At the BEEF-vdW level, CsCaP (P4/nmm) shows a compression modulus of 21 GPa.